MgCdZn<sub>2</sub>Te<sub>4</sub> (I-42m) was studied in MPB, on r2SCAN with the gap of HSE06, where its shortest wavelength at which a waveguide's dispersion is anomalous equals 844 nm.